Calculated properties

crystal & symmetry & theory & mean atomic volume [Å³ per atom] \\
\hline
Sc2ZrAs2Se2 & Pmmm & PBEsol & 21.9 \\
Cd3SSe2 & I4/mmm, No. 139 & PET-OMat-S (machine-learned potential) & 22.8 \\
In2NP & P-4m2, No. 115 & MACE-MPA-0 (machine-learned potential) & 20.5 \\
CoNi3Si8 & R-3m, No. 166 & MACE-MPA-0 (machine-learned potential) & 13.3 \\